Simulation summary

Within r2SCAN+rVV10, Ag3IrBr8 (space group R-3m) is found to have a plasma frequency of 1.84 eV, an rms Fermi velocity ⟨v_F²⟩^(1/2) of 2.04 ×10⁵ m/s, an electrical resistivity times electron MFP of 30.5 ×10⁻¹⁶ Ω m², a lowest plasma frequency ω_p of 1.68 eV, a largest principal plasma frequency of 1.92 eV and a ρλ along the most favorable axis of 28.0 ×10⁻¹⁶ Ω m².
Within DFT-r2SCAN, AlV2Se4 (space group No. 227) is found to have a V/N of 21 Å³/atom.
Within DFT-r2SCAN, Ag2ThF6 (space group Immm) is found to have a conduction-band density-of-states effective mass of 0.58 mₑ, a conduction band effective density of states N_c at 300 K of 1.1e+19 cm⁻³, an energy separation to the next conduction band of 2.22 eV, a hole effective mass m_p* of 6.9 mₑ, a m_h* (DOS) of 8.0 mₑ and a valence band effective density of states N_v at 300 K of 5.6e+20 cm⁻³.
Within DFT-r2SCAN, HfGe (space group No. 194) is found to have an average QTAIM charge of Hf of 1.56 e and an average QTAIM charge of Ge of -1.56 e.
NbTe3 (space group No. 11) was studied in DFT-HSE06, where its calculated SOC-corrected band gap equals 0.00 eV.
Na2TiVO5 (space group No. 36) was studied in r2SCAN+U, where its energy above the convex hull equals 45 meV per atom and its mass density equals 3.53 g/cm³.
UCdBi2 (space group P4/mmm) was studied in r2SCAN+rVV10, where its Fermi-level density of states equals 0.79 per eV per atom.
Within DFT-HSE06, NaMnCl5 (space group C2/c) is found to have a calculated band gap E_g of 0.4 eV.